Calculated properties

According to PBEsol, the (100) facet of Mn2CrSrF8 (Cmmm) (7.0 Å thick film) (remark: not the ground state) has a magnetic moment per atom of 1.17 μB per atom.
At the PBEsol level, the (110) facet of Al5CoRu4 (P4/mmm) (4.2 Å thick film) shows a magnetic moment per atom of 0.22 μB per atom.
At the r2SCAN+D3(BJ) level, the (100) surface of H2V2O5 (C2/m) (17.9 Å film) shows a magnetic moment per atom of 0.22 μB per atom.
According to HISS, the (10-10) facet of FeMnAs (P-62m) (5.4 Å thick film) has a magnetic moment per atom of 2.23 μB per atom.
At the HSE06 level, a (110)-cut slab of Cu4Ni (~8 Å thick ({210} of the parent cubic lattice), outermost Cu replaced by Co) shows a magnetic moment per atom of 0.65 μB per atom.
At the r2SCAN level, a sheet of CrSeI (P21/m) (1 layer) shows a magnetic moment per atom of 1.00 μB per atom.
According to r2SCAN, AlRuCa2O6 (Fm-3m) (remark: not the ground state) has a magnetic moment per atom of 0.30 μB per atom.
At the r2SCAN level, the (010) facet of CoY2Si2 (C2/m) (8.2 Å thick film) shows a magnetic moment per atom of 0.13 μB per atom.